* tetragonal (P42/nmc) HfO2 with Ce on 25% of the cation sites, stress-free, one quasi-random Hf24Ce8O64 cell: hybrid DFT (HSE06) (remark: the same calculation in r2SCAN+rVV10 missed its lab check; the tetragonal cell is distorted, and is tetragonal only on average; the cell is held, and may deform if free; linear only in small fields; functionals disagree widely) mean static permittivity (at fixed strain) 44.5, lowest principal static permittivity (at fixed strain) 22.3, middle principal static permittivity (at fixed strain) 39.1, highest principal static permittivity (at fixed strain) 72.0
* OH-terminated amorphous SiO2 (4.1 OH nm⁻²), C atom (in a molecule with no bond to the surface; bonded to O and 2 C; one of 2 alike) of intact adsorbed hexafluoroacetylacetone (enol), areal coverage of 0.69 per square nanometer: r2SCAN+rVV10 (remark: one small patch, and a learned potential made the glass; the surface is metastable, as it has a lower form) bond length C-O 1.30 Å, shortest bond length C-C 1.37 Å, longest bond length C-C 1.52 Å, height above the adsorbate-free surface's top heavy atom 1.4 Å
* bare Mo(110), MoCl5 adsorbed on a full inhibitor layer of tris(dimethylamino)(methyl)silane (bound by SiMe(NMe2)3 → SiC5H15N2* + C2H6N*; 1.3 per nm²), less one molecule per cell,, 1.54 nm² cell: transition-state theory on optB88-vdW//r2SCAN+rVV10 (remark: not checked against measurements; its electronic state is in doubt; with estimated vibrations) Arrhenius activation energy of molecular desorption (400 °C) 6.53 eV, log10 of the rate constant of molecular desorption in s⁻¹ (250 °C) -44.9, log10 of the rate constant of molecular desorption in s⁻¹ (400 °C) -30.8, log10 of the rate constant of molecular desorption in s⁻¹ (550 °C) -22.0
* TiP-type HfAs, geometry optimized at the r²SCAN level: LAK mean Fermi velocity 5.44 ×10⁵ m/s
* monoclinic ZrO2, substitutional C on the O site (CO), Wyckoff position 4e, coordinated by 3 Zr and 1 O at an average distance of 2.21 Å: DFT (r2SCAN) unpaired electrons (charge -1) 1, unpaired electrons (charge -2) 0.0
* SiO2 on a 4H-SiC(11-20) substrate, Si atom (bonded to 3 C at 1.88 to 1.97 Å and 1 Si at 2.44 Å; 1.9 Å from the defect's centre; 2.4 Å into the 4H-SiC from the interface) at a C vacancy (charge -2; 3.8 Å into the 4H-SiC from the interface) in a stack: PBEsol ΔSCF on HSE06 geometries (remark: atoms' shifts narrowly missed their lab check; one small model of the interface; the frozen core made Si's shifts 12% too large in test molecules) core-level Si 2p binding-energy shift (relative to the same atom without the defect) -1.74 eV, initial-state part of the Si 2p shift (relative to the same atom without the defect) -1.40 eV, final-state (screening) part of the Si 2p shift (relative to the same atom without the defect) -0.34 eV
* amorphous AlOF (a-AlOF), reaction Al* + F* + Si(CH3)3(OCH3)(g) → Al(OCH3)* + SiF(CH3)3(g) at a top Al atom (originally bonded to 4 F and 2 O), reconstructed surface, 1.39 nm² cell: HSE06-D3(BJ)//r2SCAN+rVV10 (remark: not checked against measurements; one site of one small amorphous model) reaction energy of the ligand's uptake -0.49 eV
* sodium interstitial in amorphous Y2Si2O7, charge q = +1, EF − E_VBM = Eg/2, mean of the per-cell minimum-energy sites: DFT (r2SCAN) (remark: not checked against measurements; a learned potential made the glass; the glass settled further in some cells) solution energy (against bulk Na) -2.00 eV, solution energy (against a free Na atom) -3.08 eV